First-principles data

gaseous PhCN, name: benzonitrile by r2SCAN-D4//ωB97X-D3(BJ) (remark: this method's mean absolute error is over its lab check's limit) => vertical ionization energy 9.57 eV, adiabatic electron affinity 0.30 eV
gaseous SbBr3, name: antimony tribromide by CCSD(T)//ωB97X-D3(BJ) (remark: not checked against measurements) => vertical ionization energy 9.91 eV, adiabatic ionization energy 9.70 eV, vertical electron affinity 0.62 eV, adiabatic electron affinity 2.00 eV, anion vertical detachment energy 3.62 eV
gaseous TiF3(NH3), name: amminetrifluorotitanium by ωB97M-V//ωB97X-D3(BJ) (remark: not checked against measurements) => vertical ionization energy 7.99 eV, adiabatic ionization energy 7.31 eV, vertical electron affinity 0.01 eV
gaseous Mg(NCO)2, name: bis(isocyanato)magnesium by B2GP-PLYP-D3(BJ)//ωB97X-D3(BJ) (remark: not checked against measurements) => vertical ionization energy 10.59 eV, adiabatic ionization energy 10.70 eV, vertical electron affinity 0.53 eV, adiabatic electron affinity 1.28 eV, anion vertical detachment energy 2.14 eV
gaseous CoCl2(NCMe), name: (acetonitrile)dichlorocobalt by B2GP-PLYP-D3(BJ)//ωB97X-D3(BJ) (remark: not checked against measurements) => vertical ionization energy 9.32 eV, adiabatic ionization energy 8.94 eV, vertical electron affinity 1.66 eV, adiabatic electron affinity (the anion is in loosely held pieces) 2.26 eV, anion vertical detachment energy (the anion is in loosely held pieces) 3.36 eV
gaseous SiFI, name: fluoroiodosilylene by ωB97M-V//ωB97X-D3(BJ) => vertical ionization energy 9.61 eV, adiabatic ionization energy 9.47 eV
gaseous MoCp(CO)(NO), name: carbonyl(cyclopentadienyl)(nitrosyl)molybdenum by PBE0-D3(BJ)//ωB97X-D3(BJ) (remark: not checked against measurements; the double hybrid and the other functionals disagree) => vertical ionization energy 7.19 eV, adiabatic ionization energy 6.99 eV
gaseous MnBr2, name: manganese dibromide by B2GP-PLYP-D3(BJ)//ωB97X-D3(BJ) (remark: not checked against measurements) => vertical ionization energy 10.24 eV, adiabatic ionization energy 10.32 eV
gaseous Cu(hfac)(vtms), name: (hexafluoroacetylacetonato)(vinyltrimethylsilane)copper by r2SCAN-D4//ωB97X-D3(BJ) (remark: not checked against measurements; the double hybrid and the other functionals disagree) => vertical ionization energy 8.46 eV, adiabatic ionization energy 8.11 eV
gaseous Ir(EtCp), name: (ethylcyclopentadienyl)iridium by B2GP-PLYP-D3(BJ)//ωB97X-D3(BJ) (remark: not checked against measurements) => vertical ionization energy 6.31 eV, adiabatic ionization energy 6.15 eV, vertical electron affinity 0.99 eV, adiabatic electron affinity 1.08 eV, anion vertical detachment energy 1.24 eV
gaseous Zr(NH2)4, name: tetraamidozirconium by r2SCAN-D4//ωB97X-D3(BJ) (remark: not checked against measurements) => vertical ionization energy 8.14 eV, adiabatic ionization energy 7.78 eV
gaseous Rh(hfac)(CO), name: carbonyl(hexafluoroacetylacetonato)rhodium by ωB97M-V//ωB97X-D3(BJ) (remark: not checked against measurements) => vertical ionization energy 8.61 eV, adiabatic ionization energy 8.37 eV, vertical electron affinity 1.74 eV, adiabatic electron affinity 2.26 eV, anion vertical detachment energy 2.85 eV
gaseous TaF2Cl2, name: dichlorodifluorotantalum by ωB97M-V//ωB97X-D3(BJ) (remark: not checked against measurements) => vertical ionization energy 8.34 eV, adiabatic ionization energy 7.45 eV, vertical electron affinity 1.01 eV, adiabatic electron affinity 2.02 eV, anion vertical detachment energy 2.85 eV
gaseous SiH2(CF3), name: dihydrido(trifluoromethyl)silicon by CCSD(T)//ωB97X-D3(BJ) (remark: not checked against measurements) => vertical ionization energy 9.52 eV, adiabatic ionization energy (the cation is rearranged) 6.65 eV, vertical electron affinity 1.59 eV, anion vertical detachment energy 2.85 eV
gaseous V(OH)4, name: tetrahydroxovanadium by CCSD(T)//ωB97X-D3(BJ) (remark: not checked against measurements; a large triples correction) => vertical ionization energy 8.38 eV, adiabatic ionization energy 7.77 eV, vertical electron affinity 0.48 eV, adiabatic electron affinity 1.34 eV, anion vertical detachment energy 2.14 eV
gaseous Si(NMe2)3(OMe), name: tris(dimethylamino)(methoxy)silane by PBE0-D3(BJ)//ωB97X-D3(BJ) (remark: not checked against measurements) => vertical ionization energy 7.45 eV, adiabatic ionization energy 6.99 eV